DFT results

Task: estimate the r²SCAN shifted to the HSE06 gap result for orthorhombic Rb$_{2}$Ni$_{2}$PtS$_{4}$ (space group Fmmm, orthorhombic).
Answer: computed absorption edge offset above E$_{g}$ 0.14 eV, energy at which direct absorption first reaches 10 per micrometre 2.49 eV, coefficient of direct absorption for 589 nm light 0.00 per μm and maximum theoretical PV efficiency for a 0.5-micrometer-thick absorber (direct absorption only) 13.8 %

Q: What does r²SCAN+U give for Sr2YFe2GaO7 (space group Cc)?
A: The yttrium electric field gradient (V$_{zz}$) is -7.48 ×10²¹ V/m², the (V$_{xx}$ − V$_{yy}$)/V$_{zz}$ at the Y site is 0.46, the gallium electric field gradient (V$_{zz}$) is -7.89 ×10²¹ V/m², the (V$_{xx}$ − V$_{yy}$)/V$_{zz}$ at the Ga site is 0.13, the magnitude of the Ga quadrupole coupling constant is 32.6 MHz and the position of the highest-frequency peak in the gallium NQR spectrum is 16.4 MHz.

Task: estimate the r²SCAN result for RhCu7 (space group Fm-3m).
Answer: interband contribution to ε$_{2}$ at 0.5 eV 55, interband contribution to ε$_{2}$ at 0.75 eV 41, interband contribution to ε$_{2}$ at 1 eV 50, interband contribution to ε$_{2}$ at 1.25 eV 43, interband contribution to ε$_{2}$ at 1.5 eV 35 and interband contribution to ε$_{2}$ at 2 eV 22

Q: What does r²SCAN give for C15 ytterbium dialuminide (remark: metallic, and in good metals electrons carry most of the heat)?
A: The bulk/shear modulus ratio is 1.27, the longitudinal elastic wave velocity (v$_{l}$) is 4.81 km s⁻¹, the transverse acoustic velocity is 2.98 km s⁻¹, the average elastic wave velocity v$_{m}$ is 3.29 km s⁻¹, the T$_{Debye}$ is 361 K and the minimal lattice thermal conductivity (k$_{min}$) is 0.81 W/(m·K).
In experiments on YbAl2 (phase not stated), the Debye temperature is 233 K (4.2 K, effective value for Yb site, 170Yb Mössbauer recoil-free fraction).